First-principles data

| Crystal | System | Method | Q_Al (Bader, single atom at r = 4.0 Å from the defect centre) [e] | Q_Al (Bader, single atom at r = 4.2 Å from the defect centre) [e] |
|---|---|---|---|---|
| alpha-Al2O3 | complex of Al-site C and Al-site Mg, charge 0 | r2SCAN meta-GGA | 2.52 | 2.51 |